Simulation summary

1. gaseous WO2(OH)(OtBu)⁺, doublet, cation of: (tert-butoxo)(hydroxo)dioxotungsten: ωB97X-D3(BJ) ZPE correction 3.897 eV
2. gaseous YBr2, name: yttrium dibromide: ωB97X-D3(BJ) ZPE correction 0.037 eV
3. gaseous VO(OiPr)2, name: diisopropoxooxovanadium: ωB97X-D3(BJ) ZPE correction 5.473 eV
4. gaseous GaMe3(NHMe2)⁺, doublet, cation of: (dimethylamine)trimethylgallium: ωB97X-D3(BJ) ZPE correction 5.507 eV
5. gaseous GeHEt2, name: diethylhydridogermanium: ωB97X-D3(BJ) ZPE correction 3.774 eV
6. gaseous GaMe2(NMe3)⁻, singlet, anion of: dimethyl(trimethylamine)gallium: ωB97X-D3(BJ) ZPE correction 5.197 eV
7. gaseous CdBr⁺, singlet, cation of: cadmium monobromide: ωB97X-D3(BJ) ZPE correction 0.018 eV, harmonic vibrational wavenumber 292 cm⁻¹
8. gaseous AlCl2(OtBu)⁻, doublet, anion of: (tert-butoxo)dichloroaluminium: ωB97X-D3(BJ) ZPE correction 3.509 eV
9. gaseous WF3Cl3⁺, doublet, cation of: trichlorotrifluorotungsten: ωB97X-D3(BJ) ZPE correction 0.317 eV, minimum harmonic frequency ω_min 71 cm⁻¹, ω_max (harmonic) 782 cm⁻¹
10. gaseous IrClBr2⁻, doublet, anion of: dibromochloroiridium: ωB97X-D3(BJ) (remark: a ground state's spin is unsure) ZPE correction 0.068 eV
11. gaseous RuBr2(CO)2⁺, doublet, cation of: dibromodicarbonylruthenium: ωB97X-D3(BJ) (remark: a ground state's spin is unsure) ZPE correction 0.520 eV, minimum harmonic frequency ω_min 54 cm⁻¹, ω_max (harmonic) 2288 cm⁻¹
12. gaseous Ir(SiH3)(CO)4⁻, doublet, anion of: tetracarbonyl(silyl)iridium: ωB97X-D3(BJ) ZPE correction 1.529 eV
13. gaseous SiH2(OH)⁺, singlet, cation of: dihydrido(hydroxo)silicon: ωB97X-D3(BJ) ZPE correction 0.824 eV, minimum harmonic frequency ω_min 576 cm⁻¹, ω_max (harmonic) 3836 cm⁻¹
14. gaseous Hf(OiPr)4, name: tetraisopropoxohafnium: ωB97X-D3(BJ) ZPE correction 10.715 eV
15. gaseous Hf(NMe2)2(OiPr)⁺, singlet, cation of: bis(dimethylamido)(isopropoxo)hafnium: ωB97X-D3(BJ) ZPE correction 7.185 eV
16. gaseous SiCl2(NCMe), name: (acetonitrile)dichlorosilicon: ωB97X-D3(BJ) ZPE correction 1.374 eV